First-principles data

r2SCAN gives Cl on O's site next to a vacancy of O in θ-Al2O3 (C2/m) (in the lowest form on its migration path) (remark: a rival form or path lies close; not checked against measurements) a P_min (q = +1, E_F at VBM), lowest principal value of the elastic dipole tensor P_ij (P > 0 for expansion) of 4.5 eV, a middle of the three eigenvalues of the elastic dipole P, charge state q = +1, Fermi level pinned at the VBM, P > 0 for expansion of 6.7 eV and a highest elastic dipole principal value for the defect with charge +1, Fermi level at the top of the valence band (expansion positive) of 15.7 eV.
DD-r2SCAN gives Y on Ge's site next to interstitial H in α-quartz GeO2 (P3121) (in its lowest form at each charge) (remark: not checked against measurements) a lowest eigenvalue of the elastic dipole tensor in charge state 0 (positive for lattice expansion) of 0.2 eV, an intermediate eigenvalue of the elastic dipole tensor in charge state 0 (positive for lattice expansion) of 3.7 eV and a P_1 in the 0 charge state (elastic dipole principal values ordered P_1 ≥ P_2 ≥ P_3, positive for dilatation of the crystal) of 11.6 eV.
HSE06 predicts that Te on As's site next to a vacancy of Ga in zinc-blende GaAs (F-43m) (in its lowest form at each charge) has a P_min (q = -2, E_F at VBM), lowest principal value of the elastic dipole tensor P_ij (P > 0 for expansion) of -3.5 eV, a middle of the three eigenvalues of the elastic dipole P, charge state q = -2, Fermi level pinned at the VBM, P > 0 for expansion of -2.0 eV and a highest elastic dipole principal value for the defect with charge -2, Fermi level at the top of the valence band (expansion positive) of -2.0 eV.
DD-r2SCAN gives a Ga interstitial paired with substitutional P on the N site in hexagonal GaN (ground-state configuration in each charge state) (remark: not checked against measurements) a P_min (q = +3, E_F at VBM), lowest principal value of the elastic dipole tensor P_ij (P > 0 for expansion) of 30.8 eV, a middle of the three eigenvalues of the elastic dipole P, charge state q = +3, Fermi level pinned at the VBM, P > 0 for expansion of 39.0 eV and a highest elastic dipole principal value for the defect with charge +3, Fermi level at the top of the valence band (expansion positive) of 40.0 eV.
r2SCAN gives the Na interstitial paired with substitutional B on the Si site in α-quartz SiO2 (P3221) (ground-state configuration in each charge state) (remark: the supercell may bias an open shell's anisotropy; not checked against measurements) a P_min (q = +1, E_F at VBM), lowest principal value of the elastic dipole tensor P_ij (P > 0 for expansion) of -4.1 eV, a middle of the three eigenvalues of the elastic dipole P, charge state q = +1, Fermi level pinned at the VBM, P > 0 for expansion of -0.7 eV and a highest elastic dipole principal value for the defect with charge +1, Fermi level at the top of the valence band (expansion positive) of 9.9 eV.
DD-r2SCAN gives substitutional P on the Si site paired with substitutional Cl on the C site in 4H-SiC (ground-state configuration in each charge state) (remark: not checked against measurements) a P_min (q = +2, E_F at VBM), lowest principal value of the elastic dipole tensor P_ij (P > 0 for expansion) of 7.2 eV, a middle of the three eigenvalues of the elastic dipole P, charge state q = +2, Fermi level pinned at the VBM, P > 0 for expansion of 15.4 eV and a highest elastic dipole principal value for the defect with charge +2, Fermi level at the top of the valence band (expansion positive) of 23.3 eV.
HSEsol gives substitutional N on the O site paired with substitutional Ga on the Zn site in B4 ZnO (ground-state configuration in each charge state) (remark: not checked against measurements) a lowest eigenvalue of the elastic dipole tensor in charge state 0 (positive for lattice expansion) of -0.5 eV, an intermediate eigenvalue of the elastic dipole tensor in charge state 0 (positive for lattice expansion) of -0.2 eV and a P_1 in the 0 charge state (elastic dipole principal values ordered P_1 ≥ P_2 ≥ P_3, positive for dilatation of the crystal) of -0.1 eV.
HSE06 predicts that substitutional N on the O site paired with substitutional N on the O site in monoclinic HfO2 (P21/c) (ground-state configuration in each charge state) (remark: not checked against measurements) has a P_min (q = +4, E_F at VBM), lowest principal value of the elastic dipole tensor P_ij (P > 0 for expansion) of 4.6 eV, a middle of the three eigenvalues of the elastic dipole P, charge state q = +4, Fermi level pinned at the VBM, P > 0 for expansion of 16.1 eV and a highest elastic dipole principal value for the defect with charge +4, Fermi level at the top of the valence band (expansion positive) of 20.2 eV.
HSE06 gives Be on Ga's site next to F on O's site in β-Ga2O3 (C2/m) (in its lowest form at each charge) (remark: not checked against measurements) a lowest eigenvalue of the elastic dipole tensor in charge state 0 (positive for lattice expansion) of -10.4 eV, an intermediate eigenvalue of the elastic dipole tensor in charge state 0 (positive for lattice expansion) of -7.8 eV and a P_1 in the 0 charge state (elastic dipole principal values ordered P_1 ≥ P_2 ≥ P_3, positive for dilatation of the crystal) of -0.8 eV.
HSE06 predicts that Bi on Si's site next to a vacancy of Si in diamond cubic Si (Fd-3m) (in its lowest form at each charge) (remark: the spin is unsure) has a P_min (q = -1, E_F at VBM), lowest principal value of the elastic dipole tensor P_ij (P > 0 for expansion) of -1.6 eV, a middle of the three eigenvalues of the elastic dipole P, charge state q = -1, Fermi level pinned at the VBM, P > 0 for expansion of -1.6 eV and a highest elastic dipole principal value for the defect with charge -1, Fermi level at the top of the valence band (expansion positive) of -0.1 eV.